DD-r²SCAN run on 4H-SiC, P dopant on a Si site neighboring a vanadium dopant on a Si site, ground-state structure at each charge state q (remark: not checked against measurements) finished: charge-state transition level (1+/0) referenced to the VBM = 1.60 eV, rate of change with pressure of ET − EV for the (+1/0) level = 14 meV/GPa, ∂(E_CBM − ε(+1/0))/∂P = -11 meV/GPa
HSE06 run on GaAlSb2 in P-4m2, Na on Ga's site, an ordered alloy (remark: spin-orbit coupling matters here, and is left out; may be too deep) finished: charge-state transition level (0/1-) referenced to the VBM = 0.13 eV, charge-state transition level (0/1-) under the CBM = 0.97 eV, charge-state transition level (1-/2-) referenced to the VBM = 0.52 eV, charge-state transition level (1-/2-) under the CBM = 0.58 eV
DD-r²SCAN run on diamond cubic Si in Fd-3m, interstitial Si, net spin 0 μB at charge +2 and 1 μB at charge +1 (remark: one charge is never the lowest (negative U)) finished: charge-state transition level (2+/1+) referenced to the VBM = 0.61 eV, charge-state transition level (2+/1+) under the CBM = 0.54 eV
r²SCAN with HSE06 band edges run on rutile SnO2 in #136, Si dopant on an O site (remark: an unsure finite-size correction; a charge may not be stable; the host's gap may be too narrow; the carriers probably lie mostly on the host's atoms) finished: charge-state transition level (6+/5+) referenced to the VBM = 1.17 eV, charge-state transition level (6+/5+) under the CBM = 1.68 eV, charge-state transition level (5+/4+) referenced to the VBM = 1.22 eV, charge-state transition level (5+/4+) under the CBM = 1.63 eV
HISS run on monoclinic ZrO2 in #14, Be dopant on a Zr site, M_tot = 0 μ_B at q = 0, M_tot = 1 μ_B at q = -1, metastable state at q = -1 (remark: it has rearranged away from the named sites; the same atoms are lower as another defect; one charge is never the lowest (negative U); this method missed its lab check) finished: charge-state transition level (0/1-) referenced to the VBM = 2.56 eV, charge-state transition level (0/1-) under the CBM = 3.58 eV
r²SCAN with HSE06 band edges run on GaAl3P4 in P-43m, C on Al's site, an ordered alloy (remark: a charge may not be stable; this method missed its lab check) finished: charge-state transition level (1+/0) referenced to the VBM = 1.62 eV, charge-state transition level (1+/0) under the CBM = 0.69 eV, charge-state transition level (0/1-) referenced to the VBM = 1.86 eV, charge-state transition level (0/1-) under the CBM = 0.45 eV
HISS run on w-AlN, Sb dopant on a N site, total magnetic moment 0 μB for q = +6 and 1 μB for q = +5 (remark: one charge is never the lowest (negative U); an unsure charge correction; this method missed its lab check) finished: charge-state transition level (6+/5+) referenced to the VBM = 1.37 eV, charge-state transition level (6+/5+) under the CBM = 5.25 eV
HSE06 run on InGaZnO4 in #10, Hf dopant on an In site neighboring an interstitial F atom, cations ordered, In site, first shell of 6 O with mean distance 2.19 Å, m_tot = 1 μB at q = +1 and 0 μB at q = 0, metastable (not lowest-energy) state at q = 0 finished: charge-state transition level (1+/0) referenced to the VBM = 1.30 eV, charge-state transition level (1+/0) under the CBM = 1.72 eV